First-principles data

With r²SCAN+rVV10 on rescaled rev-vdW-DF2 geometries, we obtain for Zr in place of one Si atom 4.4 Å below the Si-terminated tetragonal MoSi2(112) surface (remark: the same calculation in rev-vdW-DF2 missed its lab check on pure metals) a Zr-for-Si substitution energy vs. solid zirconium and silicon of 1.37 eV.